Calculated properties

hydrogen interstitial in the subsurface region of Ru(101̄1) (the most weakly bound atom of an adsorbed layer of 10.6 H atoms/nm² (7 per cell), with the others left on the surface, most stable site up to 2.15 Å deep) was studied in r2SCAN+rVV10 on rescaled rev-vdW-DF2 geometries (remark: the same calculation in rev-vdW-DF2 missed its lab check on pure metals), where its energy relative to H on the surface equals 1.08 eV.